Simulation summary

Q: What does r2SCAN+rVV10//rev-vdW-DF2 give for the surface reaction CH3OH_ads → CH3O_ads + H_ads on single-crystal Mo(110) (remark: the same calculation in rev-vdW-DF2 missed its lab check)?
A: The activation energy from the adsorbed reactant is 0.25 eV and the apparent activation energy relative to the gas-phase reactant is -0.72 eV.

Q: What does r2SCAN give for a Zn atom (neighbours O at 1.90, 2.03 and 2.06 Å; nearest metal Zn at 2.61 Å; 2.2 Å from the defect) at an O vacancy (charge +1; the missing O was bonded to 1 In, 1 Ga and 1 Zn; nearest metals In at 2.1 Å, Zn at 2.2 Å, Ga at 2.5 Å, Zn at 3.4 Å and Zn at 3.5 Å) in non-crystalline In–Ga–Zn oxide with [In]:[Ga]:[Zn] = 2:1:2 (remark: a learned potential made the glass; it may ionize in a larger cell; this form is never the stable one in HSE06)?
A: The N_s↑ − N_s↓ in the atom's PAW sphere is 0.033 electrons, the spin-up minus spin-down p occupancy of the atom's PAW sphere is 0.032 electrons and the atomic d spin population ρ_d within the PAW radius is 0.009 electrons.

Q: What does r2SCAN+rVV10 give for Ga-substituted wurtzite AlN (33.3% cation-site substitution) (stress-free, Al32Ga16N48 SQS supercell, one configuration)?
A: The mean Z* of Al normal to the c axis is 2.56 e, the Z*_33(Al), mean, with axis 3 along c is 2.70 e, the mean Z* of Ga normal to the c axis is 2.56 e, the Z*_33(Ga), mean, with axis 3 along c is 2.70 e, the mean Z* of N normal to the c axis is -2.56 e and the Z*_33(N), mean, with axis 3 along c is -2.70 e.

Q: What does CCSD(T)//PBE0-D3(BJ) give for the gas-phase reaction SiH3(iPr) → SiH2 + C3H8?
A: The enthalpy of reaction at 298 K is 215.6 kJ/mol.